Calculated properties

crystal  system  theory  remark  result
gaseous LaH  name: lanthanum monohydride  ωB97M-V//ωB97X-D3(BJ)  spin-contaminated; not a one-electron transition, so may not be a spectrum's first strong band  change in the cation's energy on relaxing from the neutral's geometry -0.01 eV
gaseous AlH2(tBu)  name: (tert-butyl)dihydridoaluminium  ωB97M-V//ωB97X-D3(BJ)  -  change in the cation's energy on relaxing from the neutral's geometry -0.91 eV
gaseous ReOF5  name: pentafluorooxorhenium  ωB97M-V//ωB97X-D3(BJ)  -  change in the cation's energy on relaxing from the neutral's geometry -1.61 eV; change in the anion's energy on relaxing from the neutral's geometry -0.38 eV
gaseous TaCl3I  name: trichloroiodotantalum  ωB97M-V//ωB97X-D3(BJ)  -  change in the cation's energy on relaxing from the neutral's geometry -0.33 eV; change in the anion's energy on relaxing from the neutral's geometry -0.30 eV
gaseous Ni(CO)(CNMe)  name: carbonyl(methyl isocyanide)nickel  ωB97M-V//ωB97X-D3(BJ)  -  change in the cation's energy on relaxing from the neutral's geometry -0.27 eV
gaseous RhMe(CO)4  name: tetracarbonyl(methyl)rhodium  ωB97M-V//ωB97X-D3(BJ)  -  change in the cation's energy on relaxing from the neutral's geometry -1.08 eV
gaseous ZrF2(NH2)  name: amidodifluorozirconium  ωB97M-V//ωB97X-D3(BJ)  -  change in the cation's energy on relaxing from the neutral's geometry -0.20 eV; change in the anion's energy on relaxing from the neutral's geometry -0.03 eV
gaseous AlH3(NCMe)  name: (acetonitrile)trihydridoaluminium  ωB97M-V//ωB97X-D3(BJ)  -  change in the cation's energy on relaxing from the neutral's geometry -1.10 eV
gaseous In(allyl)Me2  name: (allyl)dimethylindium  ωB97M-V//ωB97X-D3(BJ)  -  change in the cation's energy on relaxing from the neutral's geometry -0.94 eV
gaseous Ru(CO)2(CNMe)  name: dicarbonyl(methyl isocyanide)ruthenium  ωB97M-V//ωB97X-D3(BJ)  -  change in the cation's energy on relaxing from the neutral's geometry -0.22 eV; change in the anion's energy on relaxing from the neutral's geometry -0.32 eV
gaseous Ta(O)Me  name: methyloxotantalum  ωB97M-V//ωB97X-D3(BJ)  spin-contaminated  change in the cation's energy on relaxing from the neutral's geometry -0.11 eV; change in the anion's energy on relaxing from the neutral's geometry -0.07 eV
gaseous GeHEt2  name: diethylhydridogermanium  ωB97M-V//ωB97X-D3(BJ)  -  change in the cation's energy on relaxing from the neutral's geometry -0.89 eV; change in the anion's energy on relaxing from the neutral's geometry -0.62 eV
gaseous Mo(O)EtCl  name: chloro(ethyl)oxomolybdenum  ωB97M-V//ωB97X-D3(BJ)  a ground state's spin is unsure  change in the cation's energy on relaxing from the neutral's geometry -0.19 eV; change in the anion's energy on relaxing from the neutral's geometry (the anion is rearranged) -1.75 eV
gaseous AlH3(SMe2)  name: (dimethyl sulfide)trihydridoaluminium  ωB97M-V//ωB97X-D3(BJ)  -  change in the cation's energy on relaxing from the neutral's geometry -1.09 eV
gaseous AlH3(OH2)  name: aquatrihydridoaluminium  ωB97M-V//ωB97X-D3(BJ)  -  change in the cation's energy on relaxing from the neutral's geometry -1.13 eV
gaseous Ta(NtBu)(NH2)  name: amido(tert-butylimido)tantalum  ωB97M-V//ωB97X-D3(BJ)  -  change in the cation's energy on relaxing from the neutral's geometry -0.13 eV; change in the anion's energy on relaxing from the neutral's geometry -0.30 eV
gaseous GeMe3(NEtMe)  name: (ethylmethylamino)trimethylgermane  ωB97M-V//ωB97X-D3(BJ)  -  change in the cation's energy on relaxing from the neutral's geometry -0.53 eV
gaseous ZrBr4  name: zirconium tetrabromide  ωB97M-V//ωB97X-D3(BJ)  -  change in the cation's energy on relaxing from the neutral's geometry -0.59 eV; change in the anion's energy on relaxing from the neutral's geometry -0.45 eV
gaseous In(OiPr)2  name: diisopropoxoindium  ωB97M-V//ωB97X-D3(BJ)  the ion is at best metastable  change in the cation's energy on relaxing from the neutral's geometry -0.95 eV
gaseous AsH2Ph  name: phenylarsine  ωB97M-V//ωB97X-D3(BJ)  -  change in the cation's energy on relaxing from the neutral's geometry -0.69 eV
gaseous CoHCl  name: chlorohydridocobalt  ωB97M-V//ωB97X-D3(BJ)  -  change in the cation's energy on relaxing from the neutral's geometry (the cation is rearranged) -2.43 eV; change in the anion's energy on relaxing from the neutral's geometry -0.01 eV
gaseous ZnHEt  name: ethylhydridozinc  ωB97M-V//ωB97X-D3(BJ)  -  change in the cation's energy on relaxing from the neutral's geometry -0.55 eV
gaseous Ga(CH2Ph)Cl2  name: (benzyl)dichlorogallium  ωB97M-V//ωB97X-D3(BJ)  -  change in the cation's energy on relaxing from the neutral's geometry -0.36 eV
gaseous TiCpCl2  name: dichloro(cyclopentadienyl)titanium  ωB97M-V//ωB97X-D3(BJ)  -  change in the cation's energy on relaxing from the neutral's geometry -0.13 eV; change in the anion's energy on relaxing from the neutral's geometry -0.33 eV
gaseous FeCl3  name: iron trichloride  ωB97M-V//ωB97X-D3(BJ)  a ground state's spin is unsure; spin-contaminated  change in the cation's energy on relaxing from the neutral's geometry -0.29 eV
gaseous MoOCl(NMe2)  name: chloro(dimethylamido)oxomolybdenum  ωB97M-V//ωB97X-D3(BJ)  a ground state's spin is unsure  change in the cation's energy on relaxing from the neutral's geometry -0.44 eV; change in the anion's energy on relaxing from the neutral's geometry -0.17 eV
gaseous Zr(O)H  name: hydridooxozirconium  ωB97M-V//ωB97X-D3(BJ)  -  change in the cation's energy on relaxing from the neutral's geometry -0.09 eV; change in the anion's energy on relaxing from the neutral's geometry -0.02 eV
gaseous Rh(EtCp)  name: (ethylcyclopentadienyl)rhodium  ωB97M-V//ωB97X-D3(BJ)  -  change in the cation's energy on relaxing from the neutral's geometry -0.21 eV; change in the anion's energy on relaxing from the neutral's geometry -0.04 eV
gaseous ZrCp2Cl  name: chlorobis(cyclopentadienyl)zirconium  ωB97M-V//ωB97X-D3(BJ)  -  change in the cation's energy on relaxing from the neutral's geometry -0.03 eV
gaseous Mo(PhEt)  name: (ethylbenzene)molybdenum  ωB97M-V//ωB97X-D3(BJ)  -  change in the cation's energy on relaxing from the neutral's geometry -0.01 eV; change in the anion's energy on relaxing from the neutral's geometry -0.03 eV
gaseous SeO2(OH)2  name: dihydroxodioxoselenium  ωB97M-V//ωB97X-D3(BJ)  -  change in the cation's energy on relaxing from the neutral's geometry -0.75 eV; change in the anion's energy on relaxing from the neutral's geometry -1.66 eV
gaseous GaCl3(CO)  name: carbonyltrichlorogallium  ωB97M-V//ωB97X-D3(BJ)  -  change in the cation's energy on relaxing from the neutral's geometry -0.78 eV; change in the anion's energy on relaxing from the neutral's geometry -1.68 eV